Calculated properties

r²SCAN on r²SCAN+rVV10 geometries run on a-Al₂O₃ (7.2 F/nm²), C atom (bonded to 3 H and Al; one of 2 alike) of intact adsorbed AlMe2Cl, adsorption density 0.90 nm⁻² (remark: one small patch, and a learned potential made the glass; the surface is metastable, as it has a lower form; a bond of the surface opens) finished: ground-state Bader charge of C = -0.70 e, Q_Bader of C (final state, incl. core-hole charge) = -1.38 e, extra electrons in the adsorbate's Bader volumes with the core hole relative to the ground state (overestimate of charge transfer) = 0.07